crystal	space group	case	expt.	functional	remark	result
IrCu7	P4/mmm	neutral Ir vacancy, 32-atom cell	-	PBEsol	-	avg. 1NN radial relaxation around the defect (+ outward, − inward) -0.043 Å; maximum host-atom displacement 0.046 Å
GaIn5As4N2	P1, #1	-	-	PBE	-	average volume per atom 23.3 Å³ per atom
ZrHf3O8	I-42m, #121	-	-	HSE06@PBE	-	calculated largest gap near EF 6.389 eV; calculated energy gap between occupied and unoccupied states 6.389 eV
rutile VO2	P42/mnm	(001) surface, 5.6 Å film	VO2 (P21/c): work function 4.81 eV	LDA	-	WF 4.91 eV
MnMg3O4	C2/m, #12	Al replacing Mn, 1 in 6	-	PBEsol	-	a 9.993 Å; unit cell dimension b 2.995 Å; length of lattice vector c 5.218 Å; mean dopant–neighbour distance over the 6 closest atoms 1.982 Å; atomic volume change ΔΩ/Ω0 -0.758 %
GaAlB10N10As2	P1, #1	-	-	GFN1-xTB (tight binding)	-	max. Γ phonon freq. (computed cell) 1328 cm^-1
GaIn3N2As2	Pm, #6	-	-	PBE	-	volumetric mass density 6.069 g/cm3; average distance from each atom to its closest neighbor 2.249 Å; a 6.134 Å; unit cell dimension b 3.731 Å; length of lattice vector c 7.081 Å; conventional unit cell angle β 91.62 °
NiCoFe	Imm2, #44	-	-	PBEsol	-	density of states within about 0.2 eV of the Fermi energy 1.124 states/eV per atom; mean carrier speed at the Fermi energy 2.478 10⁵ m/s; spin polarization near the Fermi level -66.80 %; maximum local spin moment 2.512 Bohr magnetons
BeGePAs	R3m, #160	neutral Be antisite on the Ge site, 28-atom cell	-	PBEsol	-	avg. 1NN radial relaxation around the defect (+ outward, − inward) -0.164 Å; maximum host-atom displacement 0.228 Å
InPt5P	P4/mmm, #123	neutral O in an interstitial position, 28-atom cell, from the pure elements	-	WC	doubtful: it includes the strain energy of another functional's geometry	defect formation energy 1.70 eV
Hf3SrBa2O9	Cmmm, #65	-	-	PBE	-	average volume per atom 14.8 Å³ per atom
zinc monoselenide (ZnSe)	-	(10-10) surface slab, about 14 Å thick, with Te for the outermost Se	-	PBE	-	ionization potential 4.72 eV
PdTiSi2(010)	Pmc21, #26	9.5 Å film	-	PBE	doubtful: it includes the strain energy of another functional's geometry	surface energy σ 1.27 J/m²
NaLuS2	R-3m	(11-20) surface, 3.9 Å film	-	PBEsol	-	electron affinity χ 2.74 eV
Mg3S2Se	I-4m2	neutral Se vacancy, 30-atom cell, from the pure elements	-	MACE-MPA-0 (machine-learned potential)	-	defect formation energy 4.36 eV
Mo6C5(110)	C2/m, #12	13.2 Å film	-	r²SCAN	-	density of states within about 0.2 eV of the Fermi energy 0.405 states/eV per atom